Q: What does PET-OMat-S (machine-learned potential) give for tetragonal YCoFeSi2 [I-4m2]?
A: The B0 is 146 GPa.

Q: What does PET-OMAD-S (machine-learned potential) give for rhombohedral ZrTaC2 [R-3m] (SL with (m, n) = (1, 1))?
A: The B0 is 257 GPa.

Task: estimate the PET-OMat-S (machine-learned potential) result for Zn2SnPbPBi2Sb [P1] (1 + 1 superlattice).
Answer: B0 38 GPa

Task: estimate the DFT-LDA result for CuInSeS [Pmm2] (1 + 1 superlattice).
Answer: B0 75 GPa

Q: What does PET-OMat-S (machine-learned potential) give for rhombohedral NaLiPbGeBr3Cl3 [R3] (SL with (m, n) = (1, 1))?
A: The B0 is 9 GPa.

Task: estimate the r²SCAN result for rhombohedral Ba2Ir3Pt [R-3m].
Answer: B0 137 GPa

Q: What does PET-OMat-S (machine-learned potential) give for monoclinic Ca2ZnCdP2 [Cm] (SL with (m, n) = (1, 1))?
A: The B0 is 52 GPa.

Q: What does MACE-MPA-0 (machine-learned potential) give for monoclinic HfZrInN [P2/c] (SL with (m, n) = (2, 2))?
A: The B0 is 136 GPa.

Q: What does GGA-PBEsol give for tetragonal InSn [P4/mmm] (SL with (m, n) = (3, 3))?
A: The B0 is 48 GPa.

Task: estimate the PET-OMAD-S (machine-learned potential) result for Y4PdAuPb2 [P-1] (2 + 2 superlattice).
Answer: B0 69 GPa

Q: What does GGA-PBEsol give for VWB4 [Pmma] (2 + 2 superlattice)?
A: The B0 is 320 GPa.

Task: estimate the GGA-PBEsol result for tetragonal CaCdSi2O6 [P4/mmm] (SL with (m, n) = (1, 1)).
Answer: B0 239 GPa